Computed values

Q: What does AM05 give for Nb substituting for vanadium in VY2O5 [C2/c] (sublattice concentration 1/4)?
A: The total magnetization of the cell is 4 Bohr magnetons and the highest spin magnetic moment among all atomic sites is 1.620 Bohr magnetons.

Q: What does HSEsol give for Mg substituting for Pb in rutile lead(IV) oxide (Mg doping level: 25%)?
A: The total magnetization of the cell is 2 Bohr magnetons and the highest spin magnetic moment among all atomic sites is 0.424 Bohr magnetons.

Q: What does GGA-PBEsol give for Si substituting for Se in bismuth oxyselenide (Bi2O2Se) [I4/mmm] (sublattice concentration 1/5) (remark: doubtful: the moment doesn't fit the electron count, so bands are partly filled on this k-mesh)?
A: The total magnetization of the cell is 1.897 Bohr magnetons and the highest spin magnetic moment among all atomic sites is 0.794 Bohr magnetons.

Q: What does optB86b-vdW give for Pb substituting for Bi (6-fold site) in Bi3ScO6 [P21/c] (sublattice concentration 1/12)?
A: The total magnetization of the cell is 0.953 Bohr magnetons and the highest spin magnetic moment among all atomic sites is 0.192 Bohr magnetons.